Relaxed structures from a DFT study of interstitial N near the interface of amorphous HfO2 on amorphous InGaZn4O7

They can include metastable forms and reference structures, such as a clean host or a free molecule. Learned potentials proposed many of the starting structures, and made any amorphous part.

A periodic cell (Ga11Hf40In11NO157Zn44, net moment 1 μB), relaxed in HSE06:
264
Lattice="11 0 0 0 11 0 0 0 26.5684" pbc="T T T"
O 4.533 8.626 0.168
O 2.995 6.549 0.57
O 10.955 7.189 0.56
N 7.22 8.635 0.642
In 1.533 2.554 0.813
O 9.729 9.551 0.992
Zn 7.527 6.709 1.093
Zn 0.182 10.814 1.061
Zn 5.954 1.707 1.265
O 1.397 4.52 1.409
O 6.164 5.377 1.379
Zn 2.877 8.387 1.365
O 1.891 9.983 1.51
O 5.259 10.822 1.501
In 7.914 10.485 1.594
Zn 4.439 6.063 1.904
O 10.959 1.611 2.025
Zn 3.381 0.085 2.061
Zn 10.215 7.956 2.215
O 2.707 1.87 2.412
O 7.904 1.322 2.466
O 5.54 2.958 2.644
O 8.946 4.051 2.705
Zn 6.956 4.203 2.748
Ga 9.386 2.299 2.806
O 8.517 7.135 2.788
Zn 5.332 9.223 2.785
O 4.181 7.758 2.878
Zn 1.55 5.139 3.182
O 3.549 5.356 3.576
O 7.024 9.839 3.55
Zn 1.081 1.812 3.704
In 3.825 3.185 3.695
O 0.197 6.447 3.699
O 10.294 9.116 3.967
O 4.092 10.539 3.974
In 9.11 5.627 4.138
Zn 5.886 0.327 4.379
O 1.804 3.501 4.406
Zn 8.242 8.583 4.392
O 10.069 1.838 4.54
O 7.141 4.822 4.635
Ga 3.633 6.966 4.632
O 2.237 8.331 4.628
Zn 10.187 10.903 4.74
Ga 0.459 7.902 4.799
O 1.381 0.289 5.087
O 5.035 2.072 5.091
Ga 2.821 10.009 5.152
Zn 6.411 3.338 5.546
O 8.321 7.143 5.674
O 5.109 7.382 5.659
Zn 1.109 4.651 5.877
O 10.102 4.922 5.878
Zn 9.635 3.023 6.125
Zn 6.563 6.121 6.066
O 8.95 10.395 6.133
O 2.465 6.062 6.222
O 6.08 10.847 6.354
Ga 1.249 1.328 6.641
O 0.137 7.887 6.603
Zn 5.417 8.97 6.737
Zn 4.726 1.267 6.807
O 7.831 2.401 6.758
O 0.547 2.98 6.925
O 5.414 4.518 6.915
O 3.377 9.52 6.88
Ga 7.742 0.491 6.963
In 9.501 6.542 7.332
O 2.901 1.124 7.43
Zn 10.242 9.541 7.376
Zn 3.751 5.284 7.507
Zn 2.03 7.646 7.559
O 0.155 0.292 7.703
O 7.685 5.509 8.015
O 6.373 8.335 8.356
O 5.287 2.021 8.523
In 6.623 3.66 8.453
Ga 2.708 10.457 8.476
Zn 0.685 3.882 8.721
O 10.72 5.561 8.739
O 7.721 0.25 8.77
O 3.517 6.892 8.836
O 9.427 8.384 8.757
O 1.493 9.097 8.827
O 2.653 4.153 8.906
Zn 3.355 2.354 9.217
Ga 0.28 0.919 9.441
Zn 4.664 8.351 9.47
In 6.774 6.466 9.609
O 4.223 10.247 9.613
Zn 5.769 0.537 9.653
O 2.077 0.77 9.84
O 10.727 2.59 9.812
In 7.735 9.341 9.81
O 5.385 4.911 10.045
In 10.968 8.954 10.295
O 7.388 3.116 10.421
O 10.145 10.885 10.395
Zn 8.286 1.346 10.453
In 3.335 5.52 10.461
Ga 10.303 5.926 10.463
O 8.458 6.125 10.878
O 6.105 8.003 10.855
O 4.094 2.095 11.05
O 0.543 7.134 11.053
O 6.938 10.981 11.115
Zn 5.583 3.356 11.378
O 8.967 8.875 11.492
In 3.338 10.985 11.542
Zn 8.446 4.276 11.633
O 10.444 4.557 11.711
Zn 10.775 2.624 11.772
O 1.596 9.817 11.929
O 3.724 6.976 11.997
O 2.331 4.614 12.085
Zn 2.057 7.966 12.163
O 9.095 1.599 12.314
Zn 9.441 10.619 12.265
Zn 2.751 2.67 12.405
Zn 8.313 7.398 12.539
Ga 5.18 7.971 12.563
O 4.734 9.759 12.586
O 1.025 1.829 12.975
Zn 6.391 10.798 12.968
Zn 0.552 5.453 13.088
O 5.138 4.02 13.18
O 6.555 7.056 13.412
O 3.723 0.948 13.458
O 8.167 4.104 13.546
Zn 3.463 5.069 13.667
Zn 1.043 10.863 13.703
O 6.539 1.631 13.801
O 1.396 7.122 13.765
Ga 8.269 2.276 13.877
O 9.556 6.659 13.866
O 10.2 9.971 13.916
Zn 6.48 5.115 13.953
O 7.178 9.616 14.323
O 2.933 3.189 14.413
Zn 10.741 8.113 14.357
O 10.911 4.255 14.628
Zn 4.068 10.268 14.605
Hf 4.798 2.246 14.692
O 4.52 8.21 14.711
O 2.179 9.725 14.883
Hf 1.11 2.675 14.994
O 9.303 1.54 15.207
Hf 9.247 5.251 15.317
Hf 2.579 7.72 15.408
Hf 8.762 10.311 15.439
O 3.076 5.756 15.452
Hf 6.512 7.871 15.539
O 0.967 0.843 15.611
O 7.234 5.908 15.597
O 4.759 0.696 16.02
O 5.055 3.776 16.054
O 8.474 8.345 16.137
O 8.142 3.765 16.21
O 0.645 7.925 16.157
O 7.545 0.456 16.598
O 10.267 9.972 16.702
O 1.787 3.304 16.816
Hf 1.314 10.257 16.885
O 5.363 6.595 17.012
O 5.872 9.114 17.041
Hf 3.329 4.64 17.142
O 9.76 6.01 17.078
Hf 8.709 2.101 17.227
O 2.916 8.78 17.154
Hf 6.56 4.741 17.359
Hf 10.138 7.98 17.519
Hf 5.818 0.082 17.678
O 1.886 0.694 18.116
O 10.2 3.507 18.067
Hf 4.454 7.944 18.189
O 10.094 1.027 18.326
O 7.214 2.879 18.329
O 2.933 6.25 18.328
Hf 0.852 2.305 18.533
O 4.846 4.305 18.495
O 7.648 5.841 18.72
O 0.468 9.261 18.668
O 8.777 8.686 18.948
O 4.65 9.925 18.961
O 7.404 0.286 19.066
O 5.054 1.534 19.215
O 2.257 3.837 19.198
Hf 9.52 5.124 19.177
O 0.136 6.668 19.193
Hf 9.263 10.643 19.613
O 5.581 7.43 19.842
Hf 4.136 3.288 20.089
Hf 1.757 5.706 20.067
Hf 7.142 2.028 20.314
Hf 7.617 7.705 20.28
O 8.575 3.664 20.411
O 0.532 2.05 20.533
Hf 1.081 8.906 20.483
Hf 4.31 0.041 20.552
O 2.657 7.58 20.622
O 2.351 10.417 20.678
O 10.85 4.681 20.797
O 8.905 1.172 20.869
O 8.931 6.428 20.901
O 5.851 3.47 21.106
O 10.777 10.395 21.069
O 3.275 1.753 21.15
O 3.461 4.976 21.22
O 8.268 9.544 21.313
O 6.093 0.565 21.462
Hf 9.922 2.794 21.613
Hf 4.644 7.403 21.694
O 4.703 9.46 21.802
Hf 1.519 0.863 21.896
O 10.893 7.968 22.051
O 6.682 7.949 22.155
O 1.318 5.927 22.339
Hf 10.119 5.921 22.466
O 7.784 2.537 22.703
Hf 6.545 10.032 22.669
O 5.584 5.92 22.763
O 1.583 3.139 22.922
Hf 9.875 9.847 22.901
O 10.767 1.175 23.033
Hf 6.479 4.109 22.968
O 1.372 9.741 23.011
Hf 2.8 4.607 23.133
O 10.165 3.994 23.287
O 8.109 5.511 23.292
O 3.455 7.416 23.312
Hf 1.443 7.694 23.501
O 4.524 3.487 23.603
O 8.226 10.843 23.625
O 2.513 0.869 23.71
O 8.808 8.187 23.777
Hf 7.067 7.08 24.129
O 5.685 0.598 24.246
O 5.698 8.828 24.351
O 10.922 6.739 24.523
Hf 7.73 1.562 24.622
Hf 0.329 2.58 24.562
Hf 4.003 1.9 24.815
O 2.45 5.754 24.8
O 10.706 9.621 24.833
O 7.082 3.596 24.951
Hf 1.775 10.464 24.972
Zn 8.993 4.498 25.111
O 9.437 2.168 25.247
O 2.176 8.495 25.279
O 5.616 6.171 25.36
Hf 3.962 7.286 25.368
O 2.299 2.944 25.473
Hf 9.695 8.094 25.713
O 3.628 0.051 25.817
O 10.93 4.204 25.796
O 8.41 6.374 25.834
O 7.61 8.832 25.935
Hf 5.508 10.232 25.95
O 0.792 0.924 26.029
Zn 5.815 4.382 26.255
O 7.131 0.552 26.412
O 4.946 2.634 26.401
Hf 1.1 5.731 26.374

A periodic cell (Ga11Hf40In11NO157Zn44, charge -1), relaxed in HSE06:
264
Lattice="11 0 0 0 11 0 0 0 26.5684" pbc="T T T"
O 4.375 8.616 0.211
N 7.054 8.799 0.409
O 2.974 6.486 0.544
O 0.027 7.171 0.631
In 1.594 2.541 0.747
O 9.773 9.516 1.002
Zn 7.409 6.94 1.092
Zn 0.162 10.841 1.08
Zn 5.901 1.69 1.214
O 1.374 4.476 1.372
O 6.147 5.463 1.365
Zn 2.764 8.335 1.356
O 1.834 9.965 1.548
O 5.234 10.794 1.55
In 7.888 10.402 1.557
Zn 4.397 6.065 1.895
Zn 3.352 0.042 2.041
O 10.979 1.625 2.01
Zn 10.217 7.938 2.245
O 2.728 1.856 2.368
O 7.978 1.176 2.543
O 5.586 2.954 2.601
O 8.933 4.012 2.699
Zn 6.957 4.253 2.687
Ga 9.388 2.26 2.802
O 8.488 7.146 2.783
Zn 5.259 9.187 2.825
O 4.096 7.732 2.894
Zn 1.536 5.096 3.146
In 3.85 3.162 3.649
O 3.539 5.315 3.555
O 6.966 9.77 3.558
Zn 1.095 1.789 3.672
O 0.187 6.415 3.71
O 10.273 9.09 3.992
O 4.065 10.528 3.992
In 9.095 5.609 4.114
Zn 5.888 0.285 4.366
O 1.814 3.468 4.381
Zn 8.21 8.555 4.384
O 10.088 1.829 4.543
O 7.119 4.826 4.602
Ga 3.592 6.927 4.639
O 2.208 8.316 4.653
Zn 10.148 10.895 4.714
Ga 0.439 7.875 4.816
O 1.37 0.276 5.075
O 5.051 2.058 5.058
Ga 2.797 9.992 5.161
Zn 6.421 3.329 5.518
O 8.311 7.12 5.673
O 5.075 7.363 5.661
Zn 1.101 4.621 5.838
O 10.088 4.901 5.865
Zn 6.543 6.116 6.037
Zn 9.632 3 6.113
O 8.927 10.396 6.128
O 2.453 6.033 6.171
O 6.048 10.826 6.364
Ga 1.244 1.313 6.624
O 0.13 7.875 6.624
O 7.82 2.391 6.748
Zn 4.719 1.273 6.783
Zn 5.358 8.932 6.796
O 0.55 2.968 6.916
O 5.415 4.505 6.899
O 3.335 9.492 6.897
Ga 7.711 0.479 6.957
In 9.493 6.519 7.322
O 2.9 1.109 7.412
Zn 10.212 9.539 7.361
Zn 3.754 5.297 7.469
Zn 2.039 7.673 7.551
O 0.15 0.282 7.695
O 7.685 5.502 8.024
In 6.617 3.665 8.449
O 6.3 8.322 8.409
O 5.278 2.023 8.515
Ga 2.71 10.456 8.493
Zn 0.684 3.882 8.7
O 10.721 5.562 8.731
O 9.392 8.39 8.749
O 7.701 0.244 8.765
O 3.507 6.881 8.756
O 2.646 4.155 8.904
O 1.488 9.105 8.861
Zn 3.356 2.361 9.208
Ga 0.283 0.926 9.427
Zn 5.771 0.528 9.633
In 6.781 6.49 9.606
O 4.219 10.245 9.643
Zn 4.598 8.307 9.658
O 2.082 0.796 9.827
O 10.713 2.595 9.791
In 7.712 9.347 9.834
O 5.387 4.939 10.053
In 10.921 8.959 10.271
O 7.39 3.129 10.423
In 3.33 5.554 10.42
O 10.134 10.911 10.384
Zn 8.292 1.357 10.451
Ga 10.311 5.931 10.456
O 8.473 6.121 10.877
O 6.24 8.037 10.916
O 0.533 7.155 11.046
O 6.944 0.014 11.118
O 4.089 2.138 11.054
Zn 5.587 3.388 11.385
O 8.999 8.888 11.498
In 3.354 0.022 11.557
Zn 8.466 4.282 11.638
O 3.76 7.313 11.593
O 10.485 4.569 11.703
Zn 10.772 2.63 11.751
O 1.596 9.895 11.953
O 2.435 4.726 12.133
Zn 2.043 8.03 12.119
O 9.104 1.613 12.324
Zn 9.47 10.636 12.267
Zn 2.761 2.723 12.396
Zn 8.315 7.404 12.532
Ga 5.196 8.013 12.587
O 4.775 9.811 12.608
O 1.049 1.877 12.938
Zn 6.431 10.825 12.976
Zn 0.578 5.484 13.081
O 5.17 4.025 13.21
O 6.557 7.041 13.415
O 3.746 0.968 13.468
O 8.197 4.114 13.55
O 1.453 7.149 13.725
Zn 1.066 10.868 13.701
O 6.565 1.64 13.831
Zn 3.495 4.994 13.793
Ga 8.293 2.291 13.9
O 9.564 6.668 13.885
O 10.213 9.975 13.915
Zn 6.518 5.113 13.987
Zn 10.762 8.118 14.347
O 7.213 9.612 14.314
O 2.94 3.17 14.41
O 10.925 4.28 14.606
O 4.527 8.159 14.635
Zn 4.09 10.273 14.594
Hf 4.817 2.239 14.713
O 2.218 9.721 14.889
Hf 1.096 2.677 14.977
O 9.323 1.548 15.225
Hf 9.274 5.252 15.347
Hf 2.589 7.712 15.414
Hf 8.782 10.334 15.443
O 3.076 5.754 15.504
Hf 6.543 7.877 15.537
O 0.98 0.829 15.551
O 7.28 5.927 15.615
O 4.774 0.691 16.032
O 5.058 3.767 16.084
O 0.654 7.902 16.138
O 8.13 3.765 16.212
O 8.479 8.373 16.175
O 7.551 0.459 16.608
O 10.303 9.979 16.67
O 1.773 3.315 16.762
Hf 1.353 10.27 16.867
O 5.415 6.615 17.016
O 5.863 9.135 16.999
O 9.806 6.028 17.106
O 2.95 8.767 17.15
Hf 3.357 4.605 17.193
Hf 8.699 2.115 17.276
Hf 6.601 4.768 17.419
Hf 10.152 8.022 17.53
Hf 5.835 0.104 17.695
O 1.915 0.735 18.046
O 10.194 3.5 17.976
Hf 4.5 7.948 18.187
O 10.108 1.025 18.326
O 2.974 6.248 18.349
O 7.263 2.95 18.41
Hf 0.869 2.33 18.506
O 4.902 4.337 18.535
O 0.519 9.288 18.612
O 7.7 5.869 18.765
O 8.82 8.707 19.014
O 4.694 9.912 18.956
O 7.457 0.392 19.091
O 2.382 3.787 19.064
O 5.022 1.511 19.173
Hf 9.604 5.137 19.173
O 0.167 6.777 19.267
Hf 9.277 10.701 19.661
O 5.652 7.508 19.859
Hf 4.164 3.224 20.086
Hf 1.791 5.636 20.062
Hf 7.232 2.096 20.442
O 0.122 4.441 20.414
Hf 7.674 7.701 20.365
Hf 1.059 8.803 20.424
Hf 4.319 0.022 20.545
O 0.646 1.889 20.468
O 8.703 3.708 20.462
O 2.374 10.318 20.645
O 2.67 7.522 20.686
O 9.017 1.246 20.944
O 9.012 6.4 20.979
O 5.855 3.495 21.1
O 10.814 10.338 21.057
O 3.302 1.691 21.189
O 3.28 4.758 21.252
O 6.13 0.55 21.424
O 8.273 9.563 21.351
Hf 10.186 2.891 21.537
Hf 4.652 7.444 21.694
Hf 1.542 0.738 21.902
O 4.713 9.508 21.852
O 10.922 7.995 22.083
O 6.703 7.956 22.277
O 1.207 5.863 22.354
O 5.425 5.833 22.496
O 7.545 2.504 22.729
Hf 6.527 10.065 22.688
O 1.328 3.035 22.799
Hf 9.898 6.153 22.782
Hf 9.92 9.884 22.912
Hf 6.359 4.166 23.029
O 1.402 9.74 23.038
O 10.763 1.055 23.053
Hf 2.621 4.465 23.145
O 10.063 4.105 23.196
O 3.487 7.507 23.321
O 7.955 5.578 23.439
Hf 1.497 7.655 23.463
O 4.436 3.462 23.602
O 2.531 0.855 23.719
O 8.992 8.002 23.721
O 8.219 10.8 23.662
O 5.657 0.549 24.25
Hf 7.119 7.245 24.365
O 5.622 8.774 24.458
Hf 7.654 1.558 24.594
Hf 0.234 2.535 24.555
O 10.994 6.755 24.614
O 2.444 5.772 24.734
Hf 4.005 1.846 24.815
O 10.706 9.672 24.856
O 7.029 3.585 25.025
Hf 1.776 10.447 24.986
O 9.372 2.176 25.219
Zn 8.895 4.47 25.224
O 2.232 3.007 25.317
O 5.591 6.12 25.265
O 2.134 8.47 25.284
Hf 3.951 7.295 25.355
O 10.868 4.211 25.747
O 7.832 8.87 25.737
Hf 9.796 8.13 25.797
O 3.586 0.064 25.884
O 8.436 6.418 25.934
O 0.786 0.959 26.024
Hf 5.51 10.151 26.043
Zn 5.748 4.393 26.292
Hf 1.099 5.712 26.334
O 7.058 0.642 26.434
O 4.796 2.685 26.436

A periodic cell (Ga11Hf40In11NO157Zn44, charge -1), relaxed in HSE06:
264
Lattice="11 0 0 0 11 0 0 0 26.5684" pbc="T T T"
O 4.467 8.641 0.04
O 3.055 6.509 0.528
O 0.073 7.126 0.594
In 1.438 2.639 0.826
O 6.756 9.062 0.984
O 9.764 9.532 1.004
Zn 0.135 10.872 1.029
Zn 2.875 8.426 1.218
O 6.143 5.548 1.336
Zn 7.255 7.167 1.291
O 1.906 10.052 1.252
Zn 5.925 1.839 1.416
O 1.423 4.598 1.447
O 5.147 0.053 1.48
In 8.023 10.554 1.582
Zn 4.377 6.036 1.907
O 10.851 1.669 2.018
Zn 3.303 0.146 2.075
Zn 10.155 7.926 2.195
O 7.808 1.477 2.299
O 2.589 1.924 2.458
Zn 5.499 9.298 2.508
O 5.387 3.228 2.638
O 8.87 4.163 2.728
Zn 6.885 4.39 2.726
Ga 9.286 2.404 2.78
O 4.224 7.89 2.751
O 8.418 7.297 2.892
Zn 1.46 5.247 3.213
O 3.45 5.514 3.625
O 7.039 10.024 3.619
Zn 0.971 1.892 3.711
In 3.696 3.261 3.726
O 0.086 6.527 3.709
O 10.274 9.195 3.984
O 3.965 10.594 3.951
In 9.002 5.73 4.177
Zn 5.747 0.289 4.403
O 1.697 3.588 4.426
Ga 3.712 7.209 4.433
O 9.94 1.896 4.511
Zn 8.191 8.71 4.465
O 2.199 8.368 4.638
O 7.041 4.905 4.65
Zn 10.118 10.966 4.737
Ga 0.404 7.963 4.819
O 1.285 0.354 5.096
O 4.941 2.109 5.072
Ga 2.739 10.081 5.161
Zn 6.294 3.399 5.514
O 8.218 7.222 5.73
O 5.034 7.463 5.66
Zn 0.96 4.662 5.936
O 9.967 4.957 5.895
Zn 9.511 3.058 6.111
Zn 6.471 6.184 6.097
O 8.887 10.463 6.146
O 5.994 10.89 6.388
O 2.197 6.003 6.495
O 0.019 7.933 6.606
Ga 1.167 1.355 6.669
Zn 4.626 1.304 6.796
O 7.721 2.445 6.755
Zn 5.335 9.027 6.78
O 0.394 2.972 6.943
O 5.335 4.566 6.926
O 3.355 9.664 6.867
Ga 7.653 0.537 6.965
In 9.414 6.571 7.356
Zn 10.14 9.568 7.38
O 2.815 1.205 7.466
Zn 3.651 5.271 7.522
O 0.152 0.248 7.737
Zn 1.818 7.496 7.709
O 7.62 5.522 8.046
In 6.56 3.67 8.443
O 6.312 8.349 8.377
O 5.236 2.031 8.516
Ga 2.643 10.449 8.473
Zn 0.628 3.895 8.731
O 10.677 5.595 8.75
O 7.684 0.263 8.769
O 9.372 8.395 8.777
O 3.483 6.875 8.92
O 1.474 9.043 8.859
O 2.585 4.122 8.961
Zn 3.3 2.335 9.233
Ga 0.242 0.909 9.462
Zn 4.609 8.347 9.496
Zn 5.718 0.54 9.634
O 4.178 10.244 9.609
In 6.717 6.454 9.652
O 10.68 2.578 9.812
In 7.68 9.338 9.819
O 2.03 0.728 9.866
O 5.349 4.879 10.062
In 10.932 8.939 10.315
Zn 8.239 1.343 10.448
O 7.359 3.112 10.413
O 10.109 10.862 10.401
In 3.307 5.482 10.489
Ga 10.257 5.92 10.484
O 8.416 6.114 10.905
O 6.041 7.979 10.885
O 4.074 2.058 11.05
O 0.5 7.122 11.088
O 6.884 10.972 11.102
Zn 5.567 3.32 11.376
O 8.912 8.859 11.5
In 3.318 10.948 11.545
Zn 8.409 4.258 11.644
O 10.409 4.541 11.714
Zn 10.744 2.613 11.772
O 1.583 9.768 11.935
O 2.28 4.577 12.088
O 3.703 6.881 12.103
Zn 2.043 7.923 12.194
O 9.064 1.582 12.303
Zn 9.405 10.606 12.258
Zn 2.733 2.644 12.393
Zn 8.296 7.385 12.577
Ga 5.151 7.924 12.617
O 4.703 9.713 12.596
O 1.007 1.794 12.942
Zn 6.362 10.759 12.956
Zn 0.535 5.428 13.092
O 5.13 3.986 13.169
O 6.541 7.001 13.436
O 3.701 0.9 13.457
O 8.162 4.076 13.559
Zn 3.467 5.076 13.626
Zn 1.041 10.813 13.694
O 6.53 1.596 13.787
O 1.385 7.088 13.8
Ga 8.258 2.252 13.882
O 9.55 6.634 13.895
O 10.196 9.934 13.878
Zn 6.474 5.058 13.984
O 7.175 9.566 14.281
O 2.928 3.159 14.385
Zn 10.747 8.091 14.37
O 10.903 4.228 14.624
Zn 4.066 10.229 14.621
Hf 4.786 2.202 14.674
O 4.517 8.171 14.723
O 2.183 9.666 14.887
Hf 1.101 2.639 14.954
O 9.313 1.499 15.183
Hf 9.269 5.23 15.361
O 3.095 5.715 15.43
Hf 8.743 10.29 15.386
Hf 2.581 7.671 15.454
O 0.986 0.8 15.564
O 7.263 5.862 15.615
Hf 6.505 7.816 15.553
O 4.763 0.659 16.015
O 5.077 3.733 16.015
O 8.468 8.319 16.125
O 8.182 3.72 16.214
O 0.656 7.9 16.184
O 7.533 0.436 16.539
O 10.269 9.949 16.602
O 1.784 3.253 16.758
Hf 1.319 10.249 16.863
O 5.399 6.572 17.013
O 5.866 9.087 17.014
Hf 3.346 4.563 17.101
O 9.816 6.007 17.131
Hf 8.717 2.039 17.235
O 2.91 8.76 17.198
Hf 6.585 4.683 17.366
Hf 10.112 8.014 17.496
Hf 5.848 0.047 17.672
O 10.234 3.476 18.043
O 1.939 0.676 18.072
O 2.972 6.196 18.246
Hf 4.475 7.902 18.21
O 10.152 0.994 18.275
O 7.237 2.845 18.326
Hf 0.887 2.275 18.505
O 4.866 4.236 18.452
O 0.33 9.41 18.648
O 7.67 5.745 18.718
O 8.755 8.675 18.919
O 7.511 0.288 19.003
O 4.722 9.862 18.972
O 2.306 3.773 19.094
O 5.088 1.444 19.178
Hf 9.53 5.069 19.176
O 0.339 6.885 19.279
Hf 9.374 10.6 19.591
O 5.687 7.435 19.824
Hf 4.181 3.18 20.032
Hf 1.855 5.654 20.021
Hf 7.221 1.971 20.332
Hf 7.689 7.708 20.332
Hf 1.095 8.753 20.347
O 8.667 3.626 20.37
O 0.626 2.003 20.519
O 2.828 7.553 20.513
Hf 4.379 10.963 20.566
O 10.959 4.683 20.728
O 2.421 10.271 20.661
O 9.017 1.134 20.834
O 9.089 6.448 20.817
O 5.893 3.41 21.037
O 3.467 4.839 21.065
O 10.888 10.325 21.059
O 3.328 1.648 21.164
O 8.332 9.498 21.302
O 6.184 0.523 21.43
Hf 10.013 2.754 21.605
Hf 4.706 7.402 21.649
Hf 1.581 0.727 21.864
O 4.808 9.467 21.87
O 0.032 7.975 22.029
O 1.492 5.973 22.249
O 6.722 7.868 22.204
Hf 10.257 5.92 22.409
O 7.839 2.518 22.612
O 5.304 5.735 22.574
Hf 6.656 10.011 22.705
O 10.841 1.2 22.947
Hf 6.551 4.114 22.898
Hf 10.002 9.855 22.923
O 1.73 3.269 22.957
Hf 3.06 4.638 23.05
O 8.064 5.522 23.041
O 1.456 9.78 23.102
O 10.251 4.033 23.232
O 3.622 7.624 23.352
Hf 1.602 7.717 23.45
O 4.634 3.385 23.582
O 8.355 10.87 23.556
O 9.009 8.188 23.731
O 2.353 0.993 23.816
O 5.802 0.585 24.233
Hf 7.295 7.085 24.184
Hf 0.597 2.49 24.493
O 0.129 6.694 24.464
O 6.16 8.904 24.493
Hf 7.795 1.529 24.602
O 2.614 5.741 24.722
Hf 4.091 1.889 24.866
O 7.215 3.605 24.882
O 10.742 9.739 24.886
Zn 9.19 4.18 25.029
O 9.568 2.169 25.107
Hf 1.843 10.443 25.101
O 5.695 6.104 25.184
Hf 4.05 7.217 25.34
O 2.133 8.405 25.319
O 8.771 6.181 25.482
O 2.478 2.926 25.6
O 3.723 0.019 25.72
Hf 9.968 8.035 25.669
O 0.147 4.089 25.784
Hf 5.639 10.218 26.031
O 0.836 0.966 26.066
Zn 5.972 4.424 26.217
N 8.104 7.317 26.154
O 7.357 0.423 26.302
Hf 1.226 5.715 26.309
O 5.18 2.633 26.359
